Calculated properties

The reaction Ge-H* + PH2(tBu) → Ge-PH(tBu)* + H2 (PH2(tBu) = (tert-butyl)phosphine) on Ge(100)-(2×1):H with one H per dimer atom (in-plane cell area 1.28 nm²) was studied in r²SCAN+rVV10, where its length of the new P-Ge bond in the product equals 2.33 Å.